{"formula": "orthorhombic PtSi", "sg": "Pnma", "case": "(001) surface, 12.0 Å film", "xc": "RPBE", "work function [eV]": 4.63, "observed": "PtSi (Pnma): work function 5.4 eV (300 K)"}